{"formula": "Cu2Au8Ga", "sg": "C2/m", "xc": "r2SCAN", "DOS(EF) [per eV per atom]": 0.27}